Simulation summary

- Si$_{17}$N$_{21}$ (space group C2/m): DFT-r2SCAN high-frequency dielectric constant ε$_∞$ (r2SCAN) 4.27
- InSbO$_4$ (space group I4$_1$md): DFT-r2SCAN high-frequency dielectric constant ε$_∞$ (r2SCAN) 4.23
- CsBiF$_6$ (space group R$\bar{3}$): DFT-r2SCAN high-frequency dielectric constant ε$_∞$ (r2SCAN) 2.22
- SrMg$_2$N$_2$ (space group P$\bar{3}$m1): DFT-r2SCAN high-frequency dielectric constant ε$_∞$ (r2SCAN) 5.34
- layered lithium cobalt dioxide: DFT-r2SCAN high-frequency dielectric constant ε$_∞$ (r2SCAN) 6.00
- KSr3H3I4 (space group Pmm2): DFT-r2SCAN high-frequency dielectric constant ε$_∞$ (r2SCAN) 3.76
- scheelite-type NaTcO$_4$: DFT-r2SCAN high-frequency dielectric constant ε$_∞$ (r2SCAN) 3.05
- vacancy-ordered double perovskite Cs$_2$SnI$_6$: DFT-r2SCAN high-frequency dielectric constant ε$_∞$ (r2SCAN) 4.65
- Na$_2$PbSnF$_6$ (space group R3): DFT-r2SCAN high-frequency dielectric constant ε$_∞$ (r2SCAN) 2.72
- BaO (space group P6$_3$/mmc): DFT-r2SCAN high-frequency dielectric constant ε$_∞$ (r2SCAN) 3.44 [experiment: BaO (Fm-3m): electronic permittivity 4 (square of refractive index)]
- Li2MgH4 (space group Imma): DFT-r2SCAN high-frequency dielectric constant ε$_∞$ (r2SCAN) 3.33
- Li$_8$ZrO$_6$ (space group R$\bar{3}$): DFT-r2SCAN high-frequency dielectric constant ε$_∞$ (r2SCAN) 3.20